Computed values

compound	case	functional	remark	initial-state ΔBE(In 1s) vs. the In mean in the defect-free film [eV]	In 1s binding energy shift in the initial-state approximation, relative to the same atom without the defect [eV]
amorphous InZnO_x (In/Zn = 1/5)	In atom (bonded to 4 O and 2 H; to 5 O without the defect; 1.83 Å from the defect) at an O vacancy holding two H (charge 0; as two H on metals; the missing O was bonded to 2 In and 2 Zn; nearest metals Zn at 2.1 Å, Zn at 2.1 Å, In at 2.2 Å, In at 2.8 Å and Zn at 3.2 Å)	r²SCAN	not checked against measurements; a learned potential made the glass; with the core hole its sign may differ	0.09	-0.29
amorphous InZnO_x (In/Zn = 2/1)	In atom (bonded to 6 O; 2.73 Å from the defect) at interstitial H (charge -1; as a hydroxyl; nearest metals In at 2.4 Å, In at 2.7 Å, In at 2.7 Å, In at 3.3 Å and In at 3.4 Å)	r²SCAN	not checked against measurements; a learned potential made the glass; it may ionize in a larger cell; metals trap two of the electrons, and in HSE06 such forms are almost never as stable as charge +1; without the cell's charged background, about 0.2 eV higher per unit of positive charge; with the core hole its sign may differ	0.02	0.24
a-In–Ga–Zn–O with cation ratio In:Ga:Zn = 2:2:1	In atom (bonded to 5 O; 2.62 Å from the defect) at interstitial H (charge -1; as a hydroxyl; nearest metals In at 2.6 Å, Ga at 2.7 Å, In at 2.8 Å, Ga at 2.8 Å and In at 2.8 Å)	r²SCAN	not checked against measurements; a learned potential made the glass; metals trap two of the electrons, and in HSE06 such forms are almost never as stable as charge +1; includes a lasting rearrangement of the glass; without the cell's charged background, about 0.2 eV higher per unit of positive charge; with the core hole its sign may differ	-0.48	-0.07
amorphous In-Ga oxide (In:Ga = 3:1)	In atom (bonded to 5 O; to 6 O without the defect; 2.33 Å from the defect) at an O vacancy (charge +2; the missing O was bonded to 3 In and 1 Ga; nearest metals In at 2.2 Å, Ga at 2.2 Å, In at 2.3 Å, In at 2.5 Å and In at 3.3 Å)	r²SCAN	not checked against measurements; a learned potential made the glass; the structure isn't a minimum in HSE06; without the cell's charged background, about 0.2 eV higher per unit of positive charge; with the core hole its sign may differ	0.42	0.46
amorphous In2O3	In atom (bonded to 5 O; to 6 O without the defect; 2.46 Å from the defect) at an O vacancy holding one H (charge +1; as H on metal; the missing O was bonded to 4 In; nearest metals In at 2.3 Å, In at 2.4 Å, In at 2.5 Å, In at 2.5 Å and In at 3.0 Å)	r²SCAN	not checked against measurements; a learned potential made the glass; without the cell's charged background, about 0.2 eV higher per unit of positive charge; with the core hole its sign may differ	0.00	0.49
a-In–Ga–Zn–O with cation ratio In:Ga:Zn = 10:1:1	In atom (bonded to 4 O; to 5 O without the defect; 3.96 Å from the defect) at interstitial H (charge +1; as a hydroxyl; nearest metals In at 2.6 Å, In at 2.6 Å, Zn at 2.7 Å, In at 2.8 Å and In at 3.3 Å)	r²SCAN	not checked against measurements; a learned potential made the glass; without the cell's charged background, about 0.2 eV higher per unit of positive charge; with the core hole its sign may differ	0.31	0.33
a-In–Ga–Zn–O with cation ratio In:Ga:Zn = 3:2:1	In atom (bonded to 5 O; 3.76 Å from the defect) at an O vacancy (charge +2; the missing O was bonded to 3 In and 1 Ga; nearest metals In at 2.3 Å, In at 2.4 Å, Ga at 2.4 Å, In at 2.5 Å and Ga at 3.7 Å)	r²SCAN	not checked against measurements; a learned potential made the glass; without the cell's charged background, about 0.2 eV higher per unit of positive charge; with the core hole its sign may differ	-0.07	0.04
amorphous InZnO_x (In/Zn = 5/1)	In atom (bonded to 4 O; 3.47 Å from the defect) at an O vacancy holding two H (charge 0; as two H on metals; the missing O was bonded to 3 In; nearest metals In at 1.8 Å, In at 2.2 Å, In at 2.3 Å, In at 3.1 Å and In at 3.3 Å)	r²SCAN	not checked against measurements; a learned potential made the glass; includes a lasting rearrangement of the glass; with the core hole its sign may differ	-0.02	0.02
amorphous InGaO_x (In/Ga = 2/1)	In atom (bonded to 6 O; to 5 O without the defect; 3.45 Å from the defect) at interstitial H (charge -1; as a hydroxyl; nearest metals Ga at 2.4 Å, In at 2.5 Å, In at 2.7 Å, In at 2.9 Å and In at 3.0 Å)	r²SCAN	not checked against measurements; a learned potential made the glass; the structure isn't a minimum in HSE06; it may ionize in a larger cell; metals trap two of the electrons, and in HSE06 such forms are almost never as stable as charge +1; without the cell's charged background, about 0.2 eV higher per unit of positive charge; with the core hole its sign may differ	0.12	-0.15
amorphous In-Ga oxide (In:Ga = 1:2)	In atom (bonded to 5 O; 2.19 Å from the defect) at an O vacancy holding one H (charge -1; as H on metal; the missing O was bonded to 3 In and 1 Ga; nearest metals Ga at 1.8 Å, In at 2.2 Å, In at 2.4 Å, In at 2.7 Å and Ga at 2.8 Å)	r²SCAN	not checked against measurements; a learned potential made the glass; metals trap two of the electrons, and in HSE06 such forms are almost never as stable as charge +1; includes a lasting rearrangement of the glass; without the cell's charged background, about 0.2 eV higher per unit of positive charge; with the core hole its sign may differ	0.35	0.29
a-In–Ga–Zn–O with cation ratio In:Ga:Zn = 2:1:2	In atom (bonded to 5 O; 3.85 Å from the defect) (the higher in shift of 2 such) at an O vacancy holding one H (charge +1; as H on metal; the missing O was bonded to 2 In and 1 Ga; nearest metals In at 2.0 Å, Ga at 2.0 Å, In at 2.1 Å, Ga at 3.2 Å and Zn at 3.6 Å)	r²SCAN	not checked against measurements; a learned potential made the glass; includes a lasting rearrangement of the glass; without the cell's charged background, about 0.2 eV higher per unit of positive charge; with the core hole its sign may differ	0.21	0.05
a-In–Ga–Zn–O with cation ratio In:Ga:Zn = 1:4:1	In atom (bonded to 5 O; 3.21 Å from the defect) at an O vacancy holding two H (charge +2; as one H on metal and a hydroxyl; the missing O was bonded to 3 Ga; nearest metals Ga at 1.5 Å, Zn at 2.9 Å, Ga at 3.0 Å, Ga at 3.0 Å and Ga at 3.0 Å)	r²SCAN	not checked against measurements; a learned potential made the glass; includes a lasting rearrangement of the glass; without the cell's charged background, about 0.2 eV higher per unit of positive charge; with the core hole its sign may differ	0.69	0.10